Relaxed structures from a DFT study of O on N's site next to Si on B's site in BN (F-43m)

They can include metastable forms and reference structures, such as a clean host or a free molecule. Learned potentials proposed many of the starting structures, and made any amorphous part.

A periodic cell (B127N127OSi, charge +2), relaxed in HSE06:
256
Lattice="-7.1926 7.1926 7.1926 7.1926 -7.1926 7.1926 7.1926 7.1926 -7.1926" pbc="T T T"
N 8.088 6.296 -6.296
B 7.182 5.414 -5.414
N 8.087 4.501 -4.501
N 6.29 6.299 -4.5
N 4.498 8.095 -4.493
B 7.12 3.689 -3.689
B 5.376 5.416 -3.611
N 4.489 2.7 -2.7
O 8.14 2.745 -2.746
N 6.293 4.497 -2.703
N 4.493 6.297 -2.7
B 3.581 1.797 -1.797
Si 7.173 1.779 -1.779
B 10.808 1.801 -1.801
B 5.346 3.636 -1.804
B 3.583 5.405 -1.802
B 7.195 5.414 -1.801
B 5.394 7.197 -1.802
B 3.597 8.991 -1.8
B 9.082 3.689 -1.726
N 4.491 0.897 -0.897
N 11.686 0.902 -0.902
N 2.695 2.697 -0.899
N 9.891 2.703 -0.899
N 0.899 4.495 -0.9
N 4.481 4.51 -0.901
N 8.097 4.497 -0.9
N 2.694 6.297 -0.902
N 6.296 6.292 -0.902
N 0.899 8.093 -0.9
N 4.497 8.09 -0.902
N 2.696 9.888 -0.899
N 8.169 0.836 -0.836
N 6.229 2.775 -0.836
B 3.583 -0.009 0.009
B 7.183 -0.044 0.044
B 10.798 -0.001 0.001
B 1.793 1.796 0.001
B 5.35 1.79 0.044
B 9.03 1.803 0.048
B 0.002 3.595 -0.002
B 3.584 3.598 0.002
B 7.197 3.636 0.048
B 1.799 5.392 -0.006
B 5.393 5.404 0.001
B 3.6 7.19 -0.008
B 1.8 8.988 -0.009
B 3.595 10.784 -0.002
B 1.793 12.586 -0.002
N 4.49 -0.904 0.904
N 8.091 -0.912 0.912
N 11.687 -0.896 0.896
N 2.693 0.896 0.902
N 6.291 0.897 0.903
N 9.904 0.901 0.913
N 0.899 2.696 0.898
N 4.482 2.697 0.912
N 8.094 2.7 0.905
N -0.896 4.493 0.896
N 2.696 4.494 0.898
N 6.295 4.51 0.913
N 0.901 6.292 0.896
N 4.497 6.293 0.896
N -0.897 8.095 0.901
N 2.701 8.089 0.894
N 0.898 9.89 0.897
N 4.497 9.887 0.897
N 2.693 11.684 0.902
B 3.592 -1.802 1.802
B 7.189 -1.81 1.81
B 10.782 -1.793 1.793
B 1.793 0.002 1.799
B 5.385 -0.009 1.81
B 8.991 -0.002 1.81
B 12.584 0.008 1.794
B -0.001 1.8 1.797
B 3.584 1.795 1.81
B 7.191 1.797 1.813
B 10.799 1.802 1.81
B -1.793 3.597 1.801
B 1.797 3.592 1.797
B 5.392 3.598 1.81
B 8.998 3.604 1.813
B 0.003 5.382 1.787
B 3.601 5.388 1.793
B 7.196 5.405 1.81
B 1.813 7.175 1.777
B 5.402 7.191 1.794
B 0.002 8.994 1.779
B 3.615 8.981 1.779
B 1.796 10.787 1.782
N 4.492 -2.701 2.701
N 8.089 -2.7 2.7
N 11.683 -2.692 2.692
N 2.693 -0.902 2.701
N 6.29 -0.902 2.701
N 9.888 -0.898 2.698
N 0.897 0.899 2.697
N 4.492 0.896 2.701
N 8.09 0.899 2.699
N -0.898 2.698 2.698
N 2.694 2.695 2.7
N 6.293 2.697 2.699
N 9.891 2.699 2.7
N -2.696 4.495 2.698
N 0.901 4.492 2.695
N 4.496 4.494 2.698
N 8.093 4.498 2.7
N -0.898 6.28 2.683
N 2.702 6.289 2.692
N 6.296 6.297 2.7
N 0.904 8.092 2.695
N 4.5 8.089 2.693
N -0.899 9.895 2.695
N 2.702 9.885 2.692
B 1.89 8.919 3.504
B 3.612 -3.598 3.598
B 7.192 -3.598 3.598
B 10.774 -3.588 3.588
B 1.796 -1.782 3.598
B 5.395 -1.799 3.601
B 8.986 -1.797 3.596
B -0.003 0.009 3.594
B 3.595 0.002 3.601
B 7.19 -0.001 3.6
B 10.786 0.006 3.595
B -1.797 1.801 3.598
B 1.795 1.799 3.598
B 5.393 1.796 3.6
B 8.991 1.8 3.6
B -3.596 3.596 3.601
B 0.001 3.593 3.596
B 3.597 3.592 3.596
B 7.194 3.597 3.6
B -1.801 5.383 3.595
B 1.805 5.38 3.588
B 5.399 5.392 3.595
B 0.005 7.144 3.557
B 3.617 7.175 3.581
B -1.847 8.996 3.557
N -0.963 8.028 4.418
N 4.497 -4.495 4.495
N 8.091 -4.496 4.496
N 2.702 -2.691 4.5
N 6.293 -2.697 4.497
N 9.886 -2.695 4.493
N 0.898 -0.897 4.495
N 4.497 -0.897 4.498
N 8.09 -0.898 4.495
N -0.899 0.9 4.495
N 2.696 0.899 4.497
N 6.293 0.899 4.496
N 9.889 0.9 4.495
N -2.697 2.698 4.496
N 0.898 2.697 4.496
N 4.496 2.696 4.495
N 8.091 2.697 4.496
N -0.9 4.494 4.496
N 2.699 4.492 4.493
N 6.294 4.495 4.495
N 9.886 4.492 4.497
N -2.711 6.28 4.496
N 0.901 6.288 4.493
N 4.498 6.292 4.492
N -4.497 8.092 4.496
N 2.699 8.092 4.49
B 7.193 -5.394 5.394
B 5.403 -3.594 5.397
B 8.986 -3.596 5.393
B 3.615 -1.779 5.405
B 7.194 -1.797 5.395
B 1.8 0.009 5.397
B 5.398 0.004 5.397
B 8.989 0.002 5.392
B 0 1.8 5.394
B 3.597 1.8 5.395
B 7.192 1.799 5.393
B -1.8 3.592 5.396
B 1.798 3.593 5.393
B 5.396 3.595 5.392
B 8.988 3.594 5.394
B -3.608 5.383 5.398
B -0.002 5.38 5.396
B 3.606 5.382 5.39
B 7.192 5.395 5.393
B -1.842 7.149 5.403
B 1.837 7.144 5.389
B 5.399 7.193 5.391
N 8.09 -6.293 6.293
N 6.294 -4.495 6.293
N 4.5 -2.693 6.297
N 2.701 -0.894 6.297
N 6.296 -0.897 6.295
N 0.899 0.9 6.293
N 4.497 0.902 6.295
N -0.899 2.696 6.293
N 2.696 2.698 6.292
N 6.294 2.698 6.293
N -2.701 4.492 6.296
N 0.898 4.494 6.294
N 4.498 4.493 6.29
N 8.089 4.495 6.293
N -4.499 6.291 6.296
N -0.902 6.289 6.296
N 2.711 6.28 6.291
N 6.291 6.296 6.291
B 7.19 -7.188 7.189
B 5.399 -5.391 7.192
B 3.617 -3.581 7.21
B 1.813 -1.777 7.21
B 5.402 -1.794 7.195
B 0.003 0.005 7.192
B 3.6 0.008 7.195
B 7.196 0 7.188
B -1.795 1.796 7.189
B 1.796 1.801 7.191
B 5.394 1.802 7.188
B -0.002 3.592 7.194
B 3.593 3.598 7.187
B 7.189 3.599 7.184
B -1.808 5.382 7.201
B 1.799 5.383 7.195
B 5.392 5.399 7.185
N 6.291 -6.291 8.09
N 4.498 -4.492 8.093
N 2.702 -2.692 8.096
N 0.901 -0.896 8.093
N 4.497 -0.896 8.092
N -0.897 0.898 8.089
N 2.694 0.902 8.089
N 0.897 2.698 8.091
N 4.493 2.7 8.089
N -0.902 4.492 8.095
N 2.696 4.495 8.09
N 6.29 4.5 8.087
B 3.601 -1.793 8.997
B 1.799 0.006 8.993
B 5.393 -0.001 8.981
B 0.001 1.798 8.99
B 3.583 1.802 8.98
B -1.797 3.592 8.992
B 1.793 3.596 8.99
B 5.376 3.611 8.97
N 2.696 -0.898 9.891
N 0.899 0.9 9.89
N 4.481 0.901 9.875
N -0.9 2.696 9.89
N 2.694 2.699 9.888
B 1.797 -1.797 10.793
B 0.002 0.002 10.791
B 3.584 -0.002 10.788
B -1.79 1.796 10.786
B 1.794 1.8 10.789
N 0.899 -0.898 11.689
N -0.899 0.9 11.688
B 1.793 -0.001 12.589

A periodic cell (B127N127OSi), relaxed in HSE06:
256
Lattice="-7.1926 7.1926 7.1926 7.1926 -7.1926 7.1926 7.1926 7.1926 -7.1926" pbc="T T T"
B 7.189 5.4 -5.392
N 8.091 4.506 -4.491
N 6.287 6.294 -4.49
B 7.186 3.619 -3.586
B 5.385 5.399 -3.589
B 7.192 7.186 -3.591
B 5.39 8.977 -3.593
N 4.491 2.698 -2.695
N 8.088 2.718 -2.684
N 11.686 2.697 -2.698
N 6.289 4.506 -2.689
N 4.483 6.293 -2.686
N 2.696 8.097 -2.694
N 6.293 8.082 -2.693
B 7.191 1.803 -1.795
B 5.395 3.596 -1.798
B 8.992 3.606 -1.791
B 3.587 5.384 -1.79
B 7.192 5.398 -1.791
B 5.396 7.19 -1.799
B 3.599 9.002 -1.807
N 8.091 0.901 -0.902
N 2.706 2.669 -0.906
N 6.295 2.696 -0.898
N 9.891 2.699 -0.9
N 4.497 4.485 -0.898
N 8.093 4.5 -0.893
N 2.661 6.28 -0.864
N 6.292 6.293 -0.895
N 4.504 8.093 -0.914
N 2.712 9.939 -0.926
B 1.813 9.063 -0.059
B 1.803 1.777 -0.003
B 5.407 1.782 0.001
B 8.99 1.799 -0.001
B 12.579 1.783 -0.003
B 3.634 3.543 -0.002
B 7.194 3.597 0.001
B 1.849 5.198 -0.027
B 5.394 5.39 0
B 3.617 7.2 -0.021
B 7.192 7.191 0.004
B 0.072 7.473 0.072
N 2.767 8.176 0.811
N 0.899 -0.899 0.9
N 4.501 -0.9 0.902
N 8.09 -0.898 0.901
N 11.679 -0.896 0.899
N 2.702 0.886 0.901
N 6.302 0.891 0.9
N 9.883 0.896 0.899
N 13.481 0.889 0.899
N 0.902 2.667 0.902
N 4.518 2.665 0.9
N 8.093 2.698 0.898
N 11.676 2.677 0.899
N 2.762 4.397 0.892
N 6.293 4.493 0.898
N 4.492 6.291 0.894
N 6.29 8.093 0.899
N 0.895 9.92 0.896
O 0.991 5.715 0.991
Si 1.513 7.217 1.514
B 3.602 -1.795 1.803
B 7.194 -1.796 1.803
B 10.777 -1.79 1.801
B 1.802 -0.007 1.803
B 5.402 -0.005 1.803
B 8.986 0.001 1.801
B 12.58 -0.004 1.8
B -0.003 1.777 1.804
B 3.608 1.776 1.803
B 7.196 1.798 1.799
B 10.78 1.789 1.798
B 1.815 3.536 1.816
B 5.401 3.586 1.797
B 8.993 3.6 1.794
B -0.028 5.198 1.849
B 3.601 5.368 1.792
B 7.192 5.398 1.792
B 5.389 7.193 1.794
B 3.612 9.015 1.788
B -0.06 9.063 1.814
B 1.796 10.804 1.797
N 4.501 -2.693 2.704
N 8.089 -2.696 2.704
N 11.673 -2.682 2.702
N 2.705 -0.9 2.706
N 6.299 -0.899 2.704
N 9.881 -0.896 2.703
N 0.9 0.886 2.703
N 4.504 0.89 2.703
N 8.092 0.902 2.7
N 11.68 0.891 2.701
N -0.907 2.669 2.707
N 2.708 2.665 2.709
N 6.297 2.698 2.695
N 9.89 2.699 2.694
N 4.499 4.484 2.695
N 8.092 4.506 2.685
N -0.865 6.28 2.662
N 2.677 6.26 2.677
N 6.288 6.295 2.69
N -2.694 8.097 2.696
N 4.484 8.093 2.686
N -0.927 9.939 2.713
N 2.693 9.897 2.694
N 0.892 4.397 2.763
N 0.811 8.176 2.767
B 3.598 -3.592 3.598
B 7.192 -3.597 3.602
B 10.784 -3.594 3.597
B 1.803 -1.795 3.603
B 5.403 -1.796 3.611
B 8.985 -1.796 3.605
B 3.609 -0.005 3.61
B 7.193 0.005 3.604
B 10.78 0 3.602
B 1.802 1.776 3.609
B 5.397 1.797 3.599
B 8.988 1.808 3.593
B -0.003 3.543 3.635
B 3.599 3.586 3.599
B 7.193 3.613 3.582
B -1.791 5.384 3.587
B 1.792 5.368 3.601
B 5.389 5.396 3.59
B -0.022 7.2 3.618
B 3.571 7.186 3.572
B 7.189 7.191 3.589
B -1.808 9.002 3.6
B 1.787 9.015 3.612
B 5.388 8.99 3.593
N 2.703 -2.693 4.501
N 6.301 -2.694 4.511
N 9.885 -2.704 4.499
N 0.901 -0.9 4.502
N 4.514 -0.897 4.515
N 8.092 -0.893 4.508
N 2.702 0.89 4.504
N 6.297 0.91 4.496
N -2.696 2.698 4.492
N 0.899 2.665 4.519
N 4.495 2.698 4.496
N 8.091 2.734 4.469
N -0.899 4.485 4.498
N 2.694 4.484 4.5
N 6.289 4.507 4.486
N -2.687 6.293 4.483
N 0.893 6.291 4.493
N 4.482 6.294 4.483
N -0.915 8.093 4.505
N 2.685 8.093 4.485
N 6.287 8.086 4.487
B 5.397 -3.597 5.398
B 8.993 -3.635 5.375
B 3.61 -1.796 5.404
B 7.207 -1.785 5.427
B 1.802 -0.005 5.403
B 5.428 0.008 5.429
B 8.971 0.021 5.401
B 0.001 1.782 5.408
B 3.598 1.797 5.397
B 7.189 1.848 5.358
B -1.798 3.596 5.396
B 1.797 3.586 5.401
B 5.388 3.612 5.389
B 8.993 3.626 5.374
B -3.59 5.399 5.386
B -0.001 5.39 5.395
B 3.589 5.396 5.389
B 7.188 5.402 5.387
B -1.8 7.19 5.397
B 1.793 7.193 5.39
B 5.384 7.19 5.385
B -3.593 8.977 5.39
B 3.592 8.99 5.389
N 8.097 1.011 6.223
N 6.288 -4.518 6.289
N 8.101 -2.766 6.268
N 4.51 -2.694 6.301
N 2.704 -0.899 6.299
N 0.9 0.891 6.303
N 4.496 0.91 6.298
N -0.898 2.696 6.295
N 2.695 2.698 6.298
N 6.282 2.73 6.282
N -2.689 4.506 6.29
N 0.897 4.493 6.294
N 4.485 4.507 6.29
N 8.09 4.511 6.286
N -4.491 6.294 6.288
N -0.896 6.293 6.293
N 2.689 6.295 6.289
N 6.287 6.296 6.287
N -2.694 8.082 6.294
N 4.487 8.086 6.288
N 6.356 -0.87 6.357
B 3.601 -3.597 7.193
B 7.187 -3.644 7.187
B 1.802 -1.796 7.195
B 5.426 -1.785 7.207
B 3.604 0.005 7.194
B -1.796 1.803 7.192
B 1.798 1.798 7.196
B 5.357 1.848 7.19
B -3.587 3.619 7.187
B 0 3.597 7.195
B 3.581 3.613 7.194
B 7.184 3.619 7.185
B -5.393 5.4 7.19
B -1.792 5.398 7.193
B 1.792 5.398 7.192
B 5.386 5.402 7.189
B -3.592 7.186 7.193
B 0.003 7.191 7.193
B 3.588 7.191 7.19
B 7.189 7.187 7.19
N 6.268 -2.766 8.101
N 2.703 -2.696 8.09
N 0.9 -0.898 8.091
N 4.507 -0.893 8.093
N 2.7 0.902 8.093
N 6.223 1.011 8.098
N -2.685 2.718 8.089
N 0.897 2.698 8.094
N 4.468 2.734 8.092
N -4.491 4.506 8.092
N -0.894 4.5 8.094
N 2.685 4.506 8.093
N 6.285 4.511 8.091
B 5.374 -3.635 8.994
B 3.604 -1.796 8.986
B 1.8 0.001 8.986
B 5.4 0.021 8.971
B -0.002 1.799 8.991
B 3.593 1.808 8.989
B -1.792 3.606 8.993
B 1.793 3.6 8.993
B 5.373 3.626 8.994
N 4.498 -2.704 9.886
N 2.702 -0.896 9.882
N 0.898 0.896 9.884
N -0.901 2.699 9.892
N 2.693 2.699 9.891
B 3.597 -3.594 10.785
B 1.8 -1.79 10.777
B 3.601 0 10.781
B 1.797 1.789 10.781
N 2.702 -2.682 11.674
N 0.898 -0.896 11.68
N 2.7 0.891 11.681
N 0.898 2.677 11.677
B 1.8 -0.004 12.58
B -0.004 1.783 12.58
N 0.898 0.889 13.482

A periodic cell (B127N127OSi, charge +2), relaxed in DD-r2SCAN (22.4% exact exchange):
256
Lattice="-7.1836 7.1836 7.1836 7.1836 -7.1836 7.1836 7.1836 7.1836 -7.1836" pbc="T T T"
N 8.077 6.287 -6.287
B 7.172 5.407 -5.407
N 8.075 4.494 -4.494
N 6.281 6.291 -4.494
N 4.492 8.085 -4.487
B 7.109 3.685 -3.685
B 5.369 5.409 -3.607
N 4.483 2.696 -2.696
O 8.126 2.739 -2.739
N 6.285 4.491 -2.7
N 4.487 6.289 -2.697
N 2.69 11.67 -2.691
B 3.576 1.794 -1.794
Si 7.165 1.778 -1.778
B 10.794 1.799 -1.798
B 5.339 3.63 -1.801
B 3.579 5.398 -1.8
B 7.186 5.407 -1.798
B 5.387 7.188 -1.799
B 3.592 8.979 -1.797
B 9.072 3.685 -1.722
N 4.485 0.895 -0.895
N 11.671 0.901 -0.901
N 2.692 2.693 -0.897
N 9.878 2.7 -0.898
N 0.898 4.489 -0.899
N 4.476 4.503 -0.9
N 8.087 4.491 -0.898
N 2.691 6.288 -0.901
N 6.288 6.284 -0.901
N 0.898 8.082 -0.898
N 4.491 8.08 -0.9
N 2.693 9.875 -0.897
N 8.156 0.837 -0.837
N 6.224 2.768 -0.837
B 3.578 -0.009 0.01
B 7.174 -0.044 0.044
B 10.784 -0.001 0.002
B 1.791 1.794 0.002
B 5.343 1.787 0.044
B 9.018 1.801 0.049
B 0.002 3.59 -0.001
B 3.58 3.592 0.002
B 7.188 3.63 0.049
B 1.796 5.385 -0.005
B 5.386 5.397 0.002
B 0.003 7.184 -0.004
B 3.595 7.181 -0.008
B 1.798 8.977 -0.008
B 3.59 10.77 -0.001
B 1.79 12.57 -0.001
N 4.484 -0.903 0.903
N 8.08 -0.911 0.911
N 11.672 -0.895 0.895
N 2.689 0.895 0.902
N 6.282 0.895 0.903
N 9.891 0.9 0.912
N 0.898 2.692 0.898
N 4.476 2.693 0.911
N 8.084 2.696 0.904
N -0.895 4.487 0.896
N 2.693 4.488 0.897
N 6.288 4.503 0.912
N 0.9 6.284 0.895
N 4.492 6.285 0.895
N -0.895 8.085 0.9
N 2.697 8.078 0.893
N 0.897 9.877 0.896
N 4.491 9.874 0.897
N 2.689 11.669 0.902
B 3.587 -1.801 1.801
B 7.179 -1.808 1.808
B 10.768 -1.79 1.791
B 1.79 0.001 1.798
B 5.378 -0.009 1.809
B 8.98 -0.002 1.808
B 12.568 0.008 1.792
B -0.001 1.797 1.796
B 3.58 1.792 1.808
B 7.182 1.794 1.811
B 10.785 1.8 1.809
B -1.791 3.593 1.799
B 1.795 3.587 1.795
B 5.385 3.592 1.808
B 8.987 3.6 1.812
B 0.003 5.375 1.786
B 3.597 5.381 1.791
B 7.187 5.398 1.809
B 1.81 7.165 1.775
B 5.395 7.181 1.792
B 0.002 8.982 1.777
B 3.61 8.969 1.777
B 1.793 10.773 1.78
N 4.486 -2.698 2.699
N 8.078 -2.697 2.697
N 11.668 -2.689 2.689
N 2.689 -0.902 2.699
N 6.282 -0.901 2.698
N 9.875 -0.896 2.694
N 0.895 0.898 2.695
N 4.486 0.895 2.698
N 8.08 0.898 2.696
N -0.897 2.695 2.695
N 2.69 2.691 2.697
N 6.285 2.693 2.696
N 9.879 2.696 2.698
N -2.693 4.49 2.696
N 0.899 4.486 2.692
N 4.491 4.488 2.694
N 8.083 4.492 2.698
N -0.896 6.272 2.68
N 2.698 6.281 2.689
N 6.288 6.288 2.696
N 0.903 8.082 2.693
N 4.494 8.078 2.69
N -0.898 9.884 2.693
N 2.698 9.872 2.689
B 1.889 8.905 3.499
B 3.607 -3.594 3.594
B 7.183 -3.594 3.594
B 10.76 -3.584 3.584
B 1.793 -1.78 3.594
B 5.388 -1.798 3.597
B 8.974 -1.795 3.592
B -0.004 0.009 3.59
B 3.59 0.001 3.597
B 7.181 -0.001 3.597
B 10.772 0.006 3.591
B -1.795 1.798 3.594
B 1.793 1.796 3.594
B 5.386 1.794 3.597
B 8.979 1.797 3.596
B -3.592 3.592 3.597
B 0.001 3.588 3.592
B 3.592 3.587 3.592
B 7.184 3.592 3.596
B -1.799 5.376 3.592
B 1.803 5.372 3.584
B 5.393 5.385 3.591
B 0.004 7.135 3.554
B 3.613 7.165 3.577
B -1.845 8.985 3.554
N -0.96 8.021 4.415
N 4.491 -4.49 4.49
N 8.08 -4.49 4.491
N 2.698 -2.689 4.496
N 6.285 -2.694 4.492
N 9.874 -2.692 4.488
N 0.897 -0.896 4.49
N 4.491 -0.896 4.494
N 8.08 -0.897 4.49
N -0.898 0.899 4.49
N 2.693 0.898 4.492
N 6.285 0.898 4.491
N 9.876 0.899 4.489
N -2.694 2.694 4.491
N 0.897 2.693 4.491
N 4.49 2.693 4.49
N 8.08 2.693 4.491
N -0.899 4.488 4.491
N 2.695 4.486 4.488
N 6.286 4.489 4.489
N -2.707 6.273 4.491
N 0.9 6.28 4.488
N 4.492 6.284 4.487
N -4.492 8.081 4.491
N 2.695 8.082 4.484
B 7.184 -5.388 5.388
B 5.396 -3.589 5.391
B 8.975 -3.592 5.387
B 3.61 -1.777 5.399
B 7.185 -1.795 5.389
B 1.798 0.009 5.391
B 5.391 0.004 5.391
B 8.977 0.002 5.386
B 0 1.797 5.388
B 3.592 1.797 5.389
B 7.183 1.796 5.387
B -1.798 3.587 5.39
B 1.795 3.588 5.387
B 5.389 3.59 5.386
B 8.977 3.589 5.388
B -3.604 5.376 5.392
B -0.002 5.373 5.39
B 3.601 5.375 5.384
B 7.182 5.388 5.386
B -1.84 7.14 5.397
B 1.834 7.135 5.383
B 5.392 7.184 5.385
N 8.08 -6.286 6.286
N 6.286 -4.489 6.285
N 4.494 -2.69 6.29
N 2.697 -0.893 6.29
N 6.288 -0.896 6.288
N 0.898 0.899 6.285
N 4.491 0.901 6.288
N -0.899 2.693 6.286
N 2.693 2.695 6.285
N 6.286 2.694 6.285
N -2.698 4.486 6.289
N 0.896 4.488 6.286
N 4.492 4.487 6.283
N 8.079 4.489 6.286
N -4.494 6.282 6.289
N -0.901 6.281 6.289
N 2.707 6.272 6.284
N 6.283 6.288 6.283
B 7.18 -7.18 7.18
B 5.392 -5.384 7.184
B 3.613 -3.577 7.203
B 1.81 -1.774 7.203
B 5.395 -1.792 7.187
B 0.003 0.004 7.184
B 3.595 0.008 7.187
B -1.793 1.793 7.18
B 1.794 1.798 7.182
B 5.387 1.799 7.18
B -0.003 3.587 7.185
B 3.588 3.593 7.178
B 7.18 3.594 7.175
B -1.806 5.375 7.193
B 1.796 5.376 7.186
B 5.384 5.392 7.176
N 6.283 -6.283 8.08
N 4.492 -4.487 8.084
N 2.698 -2.689 8.087
N 0.9 -0.895 8.084
N 4.492 -0.895 8.083
N -0.896 0.896 8.08
N 2.691 0.901 8.08
N 0.896 2.694 8.081
N 4.487 2.697 8.079
N -0.902 4.486 8.085
N 2.692 4.49 8.08
N 6.281 4.494 8.077
B 3.597 -1.79 8.987
B 1.796 0.006 8.983
B 5.386 -0.001 8.971
B 0.001 1.795 8.979
B 3.579 1.8 8.97
B -1.795 3.587 8.982
B 1.79 3.592 8.979
B 5.369 3.607 8.958
N 2.693 -0.896 9.88
N 0.898 0.899 9.878
N 4.476 0.9 9.864
N -0.899 2.692 9.878
N 2.69 2.696 9.876
B 1.795 -1.795 10.781
B 0.002 0.002 10.778
B 3.58 -0.002 10.775
B -1.788 1.793 10.773
B 1.791 1.797 10.776
N 0.897 -0.897 11.675
N -0.898 0.899 11.673
B 1.791 -0.001 12.574
